r²SCAN on r²SCAN+rVV10 geometries predicts that an O atom (bonded to H and C, and to Ge of the surface) of intact adsorbed EtOH on unpassivated germanium (100) in the p(2×2) tilted-dimer structure (coverage 0.78 per nm²) has a Q_Bader of O (ground state) of -1.18 e, a Bader charge on O in the core-hole state, including the charge of the hole of -0.77 e and a Bader electron gain ΔN of the adsorbate in response to core ionization (overestimates the transferred charge) of 0.25.
LAK on r²SCAN geometries predicts that an O atom (bonded to 2 In and 2 Zn; 2.39 Å from the defect) at interstitial H (charge -1; as H on metal; nearest metals Zn at 1.6 Å, In at 2.0 Å, Zn at 2.3 Å, Zn at 2.8 Å and In at 3.3 Å) in indium zinc oxide (amorphous, 1 In per 2 Zn) (remark: such values missed their lab check; a learned potential made the glass; usually not the lowest form at this charge) has a C_Q (e²qQ/h) of ¹⁷O of 2.58 MHz.
ωB97M-V/SMD//B3LYP-D4 with no outer waters predicts that aqueous-phase [Ni(C2H2N3)(H2O)5]+ (octahedral, triplet, ligand bound by 1 ring N; ligand, in any protonation state: 1,2,3-triazole) has a Ni–N(ring) Wiberg bond index of 0.26, a Ni–Ow Wiberg bond index (min) of 0.15 and a max. WBI(Ni–OH2) of 0.16.
HSE06 on r²SCAN geometries gives an O atom (bonded to 3 In and 1 Ga; 3.81 Å from the defect) at interstitial H (charge -1; as a hydroxyl; nearest metals Ga at 2.4 Å, In at 2.4 Å, Zn at 2.6 Å, In at 2.8 Å and In at 3.1 Å) in amorphous In-Ga-Zn oxide (In:Ga:Zn = 10:1:1) (remark: such values missed their lab check; a learned potential made the glass; metals trap two of the electrons, and in HSE06 such forms are almost never as stable as charge +1; includes a lasting rearrangement of the glass) a C_Q (e²qQ/h) of ¹⁷O of -2.12 MHz.